Computed values

| compound | space group | theory | electron effective mass [electron masses] | experimental value |
|---|---|---|---|---|
| zinc(II) selenide | R3m | r2SCAN | 0.14 | ZnSe (F-43m): electron mass 0.16 m_e (zone-centre band edge, estimated for 0 K) |
| In2FeBiO6 | R3 | r²SCAN+U | 14.00 | - |